Computed values

| crystal | space group | method | lattice parameter along the a axis [Å] | lattice parameter c [Å] | theoretical density [g/cm^3] | mean nearest-neighbour distance [Å] | d_min(Mn–first shell) [Å] | largest Mn–ligand distance in the first coordination shell [Å] |
|---|---|---|---|---|---|---|---|---|
| MnCo₄In₃ | R-3m | PBEsol | 4.256 | 21.00 | 9.607 | 2.550 | 2.558 | 2.601 |